We ran DFT-r2SCAN on tetragonal Ca2Cl2Cu3O4 [I4/mmm] and found that its energy above the convex hull of competing phases is 39 meV atom⁻¹.
When FeZn3 [P63/mmc] is calculated with DFT-r2SCAN, the highest magnetic moment on any atom is 2.72 Bohr magnetons, the net magnetization is 0.00 T, the abs(P(E_F)) is 0.0 % and the magnetic energy difference ΔE = E_other − E_FM (lowest-energy other order) is -23.1 meV per magnetic atom.
We ran DFT-HSE06 on hexagonal BeLiSb [P63mc] and found that its net magnetization is 0.00 μB/atom.
We ran DFT-HSE06 on CsBaBiO4 [I4mm] and found that its calculated lowest direct bandgap is 2.83 eV.